According to HSEsol, Ta2TiSi3C6 in P3m1 (+3% (11-20) biaxial strain, out-of-plane dimension fixed) (remark: doubtful: the average over energy may be far from the value at the Fermi level itself, and can even change the other way) has a DOS within ~0.4 eV of EF of 0.248 states/eV per atom.
According to MS-PBEl, Hf3NbSe8 in P-6m2 (with the lattice vectors of Mo3NbSe8) has a DOS within ~0.4 eV of EF of 0.426 states/eV per atom.
According to DFT-PBEsol, TaNb2Co8Al in R3m (under uniaxial strain of +1% in the [0001] direction, other dimensions fixed) has a DOS within ~0.4 eV of EF of 1.350 states/eV per atom, a spin polarization near the Fermi level of -1.79 %, a largest local magnetic moment (spin contribution) of 0.049 Bohr magnetons, a strain energy of 1.447 meV atom⁻¹ and a tension-positive uniaxial stress of 4.079 GPa.
According to rVV10, NbTiPt2S8 in C2/m has a DOS within ~0.4 eV of EF of 0.339 states/eV per atom.
At the DFT-r2SCAN level, SrCu2O3 in Pmmn (-1% uniaxial strain along [001]) shows a DOS within ~0.4 eV of EF of 0.293 states/eV per atom.
At the MGGAC level, CaCu2O3 in Pmmn ((001) in-plane biaxial strain of -1%) shows a DOS within ~0.4 eV of EF of 0.277 states/eV per atom.
At the DFT-PBEsol level, 9R-barium ruthenium trioxide (+0.75% [1-100] uniaxial strain) shows a DOS within ~0.4 eV of EF of 0.593 states/eV per atom, a strain energy of 0.296 meV atom⁻¹ and a tension-positive uniaxial stress of 1.072 GPa.
At the DFT-PBEsol level, V3Fe2Co3 in Pm (remark: doubtful) shows a DOS within ~0.4 eV of EF of 1.327 states/eV per atom and a largest local magnetic moment (spin contribution) of 1.653 Bohr magnetons.
At the DFT-r2SCAN level, Au3InSb2 in Cmcm (under uniaxial strain of +2% in the [100] direction, other dimensions fixed) shows a DOS within ~0.4 eV of EF of 0.360 states/eV per atom, a strain energy of 2.863 meV atom⁻¹ and a tension-positive uniaxial stress of 1.956 GPa.
At the DFT-r2SCAN level, Cr2Ti3O8 in C2/m (on the lattice of Cu2Ti3O8) shows a DOS within ~0.4 eV of EF of 0.199 states/eV per atom, a spin polarization near the Fermi level of 61.69 % and a largest local magnetic moment (spin contribution) of 3.428 Bohr magnetons.
At the optB88-vdW level, Ta2VSnSe8 in P3m1 shows a DOS within ~0.4 eV of EF of 0.497 states/eV per atom, a spin polarization near the Fermi level of 33.81 % and a largest local magnetic moment (spin contribution) of 1.390 Bohr magnetons.
At the DFT (LDA) level, Hf3NbS8 in R-3m shows a DOS within ~0.4 eV of EF of 0.305 states/eV per atom.
At the TM level, MnGe2 in P4/mmm (spins ferromagnetic) shows a DOS within ~0.4 eV of EF of 0.450 states/eV per atom, a spin polarization near the Fermi level of -42.72 % and a largest local magnetic moment (spin contribution) of 0.858 Bohr magnetons.
According to DFT-PBEsol, TiHf2VO8 in C222 ((100) in-plane biaxial strain of +1%) has a DOS within ~0.4 eV of EF of 0.287 states/eV per atom, a spin polarization near the Fermi level of 90.73 %, a largest local magnetic moment (spin contribution) of 0.812 Bohr magnetons, a strain energy of 1.481 meV atom⁻¹ and an average in-plane stress (tensile positive) of 1.946 GPa.
According to OFR2, VSn2PtS8 in P2/m (-3.6% [100] uniaxial strain) has a DOS within ~0.4 eV of EF of 0.297 states/eV per atom, a spin polarization near the Fermi level of 55.78 % and a largest local magnetic moment (spin contribution) of 1.152 Bohr magnetons.
According to DFT-PBEsol, Fe4Co8Ga3Si in Pm-3m has a DOS within ~0.4 eV of EF of 0.660 states/eV per atom, a spin polarization near the Fermi level of -34.03 % and a largest local magnetic moment (spin contribution) of 2.777 Bohr magnetons.